Calculations on near-interface Hf_Si in the HfO2/Si(001) system (1.3 Å into the Si from interface 2, the lower (001) face of Si against HfO2, at a site bonded to 4 Si) with HSE06 (remark: one site in one model; its depth differs with its charge; this method missed its lab check) yield an isotropic Hf-177 hyperfine coupling constant of the atom with the largest spin density, charge state +1 of 83.0 MHz.

With HSE06, we obtain for near-interfacial V_O defect with one H atom added, a-HfO2 on a-Al2O3 (d_int = 0.1 Å (in a-Al2O3, from interface #1)) (remark: one site in one model; the passivant doesn't stay bonded at the defect; this method missed its lab check) an isotropic Hf-177 hyperfine coupling constant of the atom with the largest spin density, charge state +2 of 98.0 MHz.

With HSE06, we obtain for a V_O + H + F complex near the a-HfO2/a-SiO2 interface (d_int = 0.3 Å (in a-HfO2, from interface #1)) (remark: one site in one model; this method missed its lab check) an isotropic Hf-177 hyperfine coupling constant of the atom with the largest spin density, charge state -1 of 69.0 MHz.

Calculations on an O vacancy with added H near the interface of orthorhombic Hf0.5Zr0.5O2(100) on amorphous SiO2 (3.0 Å into the orthorhombic Hf0.5Zr0.5O2 from interface 1) with HSE06 (remark: one site in one model; the passivant doesn't stay bonded at the defect; this method missed its lab check) yield an isotropic Hf-177 hyperfine coupling constant of the atom with the largest spin density, charge state +2 of 130.5 MHz.